Computed values

Crystal, System, Method, Remark, ΔRA relative to the clean boundary [fΩ m²], RA product [fΩ m²], Average probability of electron reflection [%], Area-normalized Landauer conductance [×10¹⁵ S/m²]
Cl solute at the bcc Mo Σ7 (321)[-111] STGB, "interstitial, 5.38 solute atoms per nm²", r2SCAN + Landauer transport, this method missed its lab check on pure metals' clean boundaries; the solute changed the boundary's structure; may not be converged, 0.34, 1.11, 56.9, 0.5138
(21-31) twin boundary in hcp ruthenium containing molybdenum impurities, "substituting for Ru, 3.21 solute atoms per nm²", r2SCAN + Landauer transport, this method missed its lab check on pure metals' clean boundaries; may not be converged, 0.066, 0.834, 55.8, 0.6695
O at the asymmetric 52.2° grain boundary (3 -4 0)/(2 -11 10) (Σ75) in fcc Cu, "lowest arrangement found, 2.09 solute atoms per nm²", PBEsol + Landauer transport, the same calculation in r2SCAN missed its lab check on pure metals' clean boundaries; the solute changed the boundary's structure, 0.187, 0.382, 30.9, 0.8081